Within r²SCAN+rVV10, the lanthanum chromium triantimonide (110) surface (space group Pbcm, No. 57) (terminated by Sb over Sb and La) is found to have a workfunction of 4.4 eV. Within HSE06, oxygen diffusion via vacancies in β-gallium(III) oxide (+2 charge state) (remark: not checked against measurements) is found to have an E_m (second-shortest jump, 2.65 Å) of 1.66 eV. Within DD-RSH-CAM, a magnesium-on-aluminum substitution (Mg_Al) in ordered Ga₀.₈₇₅Al₀.₁₂₅As (space group F-43m, No. 216) is found to have a (0/-) thermodynamic transition level above the valence band edge of 0.04 eV and a (0/-) thermodynamic transition level below the conduction band edge of 1.60 eV. Within r²SCAN+rVV10 with HSE06 band edges, a molybdenum vacancy (V_Mo) in 2H-molybdenum diselenide (remark: The perfect crystal gains by a distortion that a defect or a carrier set off in another calculation, so it is probably unstable at 0 K, and these numbers are for the undistorted form) is found to have a (2-/3-) thermodynamic transition level above the valence band edge of 1.28 eV and a (2-/3-) thermodynamic transition level below the conduction band edge of 0.19 eV.